First-principles data

We ran optB88-vdW//r2SCAN+rVV10 on the reaction MoCp2H2 → MoH(C5H5)2* + H* (MoCp2H2 = bis(cyclopentadienyl)dihydridomolybdenum) on Cu2O(100) with 5.6×10¹⁴ cm⁻² bridging OH (copper native oxide model) (lateral cell area: 1.43 nm²) (remark: r2SCAN+rVV10 missed its lab check on barriers; a lower path may exist) and found that its energy barrier with respect to the adsorbed state is 1.71 eV and its transition-state energy relative to the separated reactants is 0.65 eV.